{"compound": "low-density non-crystalline InGaZnO4 (mass density 5.53 g/cm³)", "system": "O atom (bonded to 1 In and 2 Ga; 3.15 Å from the defect) at an O vacancy (charge +2; the missing O was bonded to 2 In and 1 Ga; nearest metals In at 2.5 Å, Ga at 3.0 Å, In at 3.0 Å, Zn at 3.1 Å and In at 3.3 Å)", "method": "LAK on r2SCAN geometries", "remark": "such values missed their lab check; a learned potential made the glass; the sign means little, as η is near 1", "oxygen-17 quadrupolar coupling C_Q [MHz]": 3.97}
{"compound": "(101) surface of α-cristobalite SiO2 with 4.9 Q³ silanols/nm²", "system": "band of the C-H stretch of CH bonded to two C and Ru (4 modes per cell) at the reacting site after the step O-H* + Ru(EtCp)(dmpd) → O-Ru(EtCp)* + Hdmpd (dmpd = 2,4-dimethylpentadienyl), 1.6 nm² cell", "method": "PBEsol", "remark": "the product may have lower forms", "mean bond distance of the stretching bonds [angstrom]": 1.093}
{"compound": "N-for-O substitution in amorphous In-Ga oxide with 1 In to every 1 Ga", "system": "mean over 7 sites with 1 In + 2 Ga around the replaced O", "method": "HSE06", "remark": "a learned potential made the glass; not checked against measurements, and a related check on crystals missed; a single hole may be bound too weakly", "transition level ε(0/+1) measured down from the CBM [eV]": 0.56, "transition level ε(-1/0) measured down from the CBM [eV]": 0.82, "transition level ε(0/+1) measured from the VBM [eV]": 2.13, "transition level ε(-1/0) measured from the VBM [eV]": 1.87}
{"compound": "reactant complex for the gas-phase reaction of MoCl5 with SiH3OSiOSiH3 to form Mo(SiCl(OSiH3)2)Cl4", "system": "doublet; second reactant: a molecular model of a twofold Si, which is a silylene; surface modeled: silica", "method": "ωB97X-D3(BJ)", "S_rel (298 K, 1 bar, separated reactants as zero) [J/(mol K)]": -201.3, "d(Mo–O) of the additional bond between the reactants [angstrom]": 2.13, "order of the additional molybdenum-oxygen bond between the two reacting species from Mayer analysis": 0.35, "net charge of the first reactant fragment from Hirshfeld population analysis [e]": 0.06, "summed atomic spin populations Σρ_spin of the reactant 1 fragment": 0.97}
{"compound": "pristine Co(0001)", "system": "reaction Mo(MeCp)(CO)2(NO) → Mo(MeCp)(CO)2* + NO* (Mo(MeCp)(CO)2(NO) = dicarbonyl(methylcyclopentadienyl)(nitrosyl)molybdenum), 0.84 nm² cell", "method": "optB88-vdW//r2SCAN+rVV10", "remark": "not checked against measurements; other bonds change too", "E(adsorbed products) − E(separated reactants) [eV]": -3.15}
{"compound": "reaction W(cyclo[CCHCHCHCHCH])(C6H6)* → W(C6H6)* + cyclo[CCHCHCHCHCH]* on Si-terminated tetragonal WSi2(112)", "method": "rev-vdW-DF2", "remark": "this method puts whole depositions too far uphill", "reaction energy E_rxn, non-interacting separate adsorbates [eV]": -1.75}
{"compound": "wurtzite AlN with B on 16.7% of the cation sites", "system": "(0001) film at -1% biaxial strain, one quasi-random Al40B8N48 cell", "method": "r2SCAN", "remark": "not checked against measurements", "static k value perpendicular to the c-axis at fixed strain": 8.37, "static relative permittivity εr along c at constant strain": 10.40}
{"compound": "diamond cubic Si", "space_group": "Fd-3m", "system": "Mn interstitial, charge 0, spin 3/2, about C3v symmetry, nucleus: Si with 4 Si at 2.36 to 2.42 Å and 1 Mn at 2.70 Å, 2.7 Å from the atom with the most spin, mean of 3 alike", "method": "r2SCAN on HSE06 geometries", "net spin within the atom's Voronoi cell [electrons]": -0.004}